Calculated properties

Formula	Symmetry	Method	Remark	T_vis of a 10 nm metal film from DMFT [%]	Energy gap of the paramagnetic phase in the DMFT optical-response calculation [eV]	Ratio of DMFT to DFT optical spectral weight up to 0.5 eV [%]	DMFT absorption coefficient at 5000 nm [per μm]	Reflectivity at 5000 nm (DMFT) [%]	Solar absorptance α_s of a planar surface (DMFT) [%]
ErMn4Fe2Sn6	Cmm2	r2SCAN+DMFT at 600 K with a fixed double counting	4f levels left out	20	0.0	63	19.8	78	44
monoclinic Fe1 Mn1 Si2	P21	r2SCAN+DMFT at 600 K with a fixed double counting	-	30	0.0	94	16.3	74	54